According to PET-MAD-S 1.6+D3(BJ) (machine-learned potential), S1 Se2 in #5 (remark: doubtful: it relaxed to a cell whose proportions differ from the given one's by over 8%) has an enthalpy of mixing ΔH_mix with respect to pure P3121 sulfur and P3121 selenium of 25.78 meV per atom.